Crystal  Symmetry  Theory  Result
Pd3Te  Fm-3m  DFT-r2SCAN  PDOS(EF) of palladium 4d orbitals per eV per atom of Pd 0.34; PDOS(EF) of tellurium 5s orbitals per eV per atom of Te 0.041; PDOS(EF) of tellurium 5p orbitals per eV per atom of Te 0.42
SrPdPt2Ge2  P-3m1  DFT-r2SCAN  hyperbolic bandwidth 1.81 eV; mean imaginary dielectric constant ε₂ due to interband transitions at wavelengths of 800 to 2500 nm 19
K3Na2LiTeO6  Cc  DFT-r2SCAN  conduction-band effective mass along the [10−1] axis 0.47 m_e; effective mass of electrons in the plane perpendicular to that direction 0.48 m_e
K2Co(CO3)2·4H2O  P21/c  r2SCAN+U+rVV10  Pugh ratio (K/G) 3.11; speed of sound (longitudinal) 4.48 km s⁻¹; transverse elastic wave velocity vt 2.13 km s⁻¹; average sound velocity 2.39 km s⁻¹; characteristic Debye temperature Θ 331 K; minimal lattice thermal conductivity (k_min) 1.1 W/m-K
CaTcCl6  C2/m  r2SCAN+rVV10  average volume per atom 29.6 A^3/atom
C13H11N3O2  P-1  r2SCAN+rVV10  closest H–N contact distance 1.01 Å; closest C–H contact distance 1.08 Å; closest C–N contact distance 1.16 Å; closest C–O contact distance 1.22 Å; C–C nearest-neighbor distance 1.37 Å
Sr3CuSb2O9  C2/m  r2SCAN+U  size of the Sb NMR quadrupolar coupling CQ 69.9 MHz; highest Sb NQR frequency 19.7 MHz
Nb2Ni3Ga  Fmmm  DFT-r2SCAN  imaginary part of the interband dielectric function at 0.5 eV 56; imaginary part of the interband dielectric function at 0.75 eV 50; imaginary part of the interband dielectric function at 1 eV 41; imaginary part of the interband dielectric function at 1.25 eV 37; imaginary part of the interband dielectric function at 1.5 eV 34; imaginary part of the interband dielectric function at 2 eV 31
ZrTiRh2Sb2  Pm  r2SCAN + spin-orbit coupling  valence-band ΔSO 0.15 eV; valence-band spin-splitting energy 0.00 meV; spin-orbit-induced spin splitting in the conduction band 0.00 meV
C8H15Cl3HgN2  Cc  r2SCAN+rVV10 shifted to the HSE06 gap  refractive index in the long-wavelength limit 1.71; high-frequency dielectric constant 2.93; index of refraction n for 589 nm light 1.74; long-wavelength birefringence 0.092; birefringence (λ = 589 nm) 0.099; Abbe number 31
NbCuGa  Amm2  DFT-r2SCAN  formation energy -0.27 eV/atom
Ba2Rh2Sn3  C2/m  DFT-r2SCAN  computed band gap 0.00 eV
BiNi2BP2O10  P2_1/m  DFT-HSE06  computed band gap 5.36 eV
BaCaLa2Rh  P4/mmm  DFT-r2SCAN  computed band gap 0.00 eV
Cs2CeAsS3Cl2  Pnma  r2SCAN+rVV10  principal EFG component Vzz at the As site -18.7 ×10²¹ V/m²; As quadrupolar asymmetry parameter ηQ 0.01; size of the As NMR quadrupolar coupling CQ 141 MHz; highest As NQR frequency 70.3 MHz
EuHgGeSe4  Ama2  r2SCAN+rVV10  average volume per atom 26.9 A^3/atom
C10H20I8S4  P-1  r2SCAN+rVV10 shifted to the HSE06 gap  real part of the refractive index at 589 nm with the electric field 32° off the b axis 1.83; refractive index (589 nm, 47° from c) 2.48; refractive index (589 nm, 52° from c) 2.78
FeZnAl2  P4/mmm  DFT-r2SCAN  real part of the dielectric constant at a wavelength of 633 nm 0.22; Im(ε) at 633 nm 26
NdZnB5O10  P2_1/c  DFT-r2SCAN  hole effective mass along [010] 5.7 m_e; hole effective mass mh* at 5° from the (100) normal 12 m_e; valence-band hole effective mass at an angle of 5° to c 23 m_e
ordered Rb0.5K0.5C  Pnma  r2SCAN shifted to the HSE06 gap  energy at which direct absorption first reaches 1 per micrometre 5.17 eV; computed absorption threshold measured from the band-gap energy 0.14 eV; energy at which direct absorption first reaches 10 per micrometre 5.89 eV; direct optical absorption coefficient α at λ = 589 nm 0.00 per μm; photovoltaic efficiency limit of a 0.5 μm film from direct optical transitions 0.0 %
Tl2CrS3  C2/c  DFT-HSE06  computed band gap 0.69 eV
SnSbAsSe  R3m  DFT-HSE06  computed band gap 1.33 eV
Y4In  C2/m  DFT-r2SCAN  N(EF) 0.79 per eV per atom
PbLa2Cl8  C2/m  r2SCAN+rVV10 shifted to the HSE06 gap  refractive index at 589 nm for light polarized at 32° to a 2.02; refractive index (589 nm, 14° from c) 2.09; RI at 589 nm (along b) 2.10